r²SCAN+rVV10 gives tungsten-site molybdenum (MoW) in WCrO4 (space group Cmmm, No. 65) (sublattice concentration 1/4) (remark: not the ground state; doubtful: the cells may differ in a second way, such as a distortion that only some of them made, so their differences needn't come from the stated change) a density of electronic states g(E) within roughly 0.4 eV on either side of the Fermi level of 0.155 states/eV per atom, a spin polarisation of the electronic states near the Fermi level of 52.58 % and a net magnetic moment of the simulation cell (spin only) of 14 Bohr magnetons.
MS-B86bl gives Cu2GeSe3 (space group Cm) a density of electronic states g(E) within roughly 0.4 eV on either side of the Fermi level of 0.183 states/eV per atom.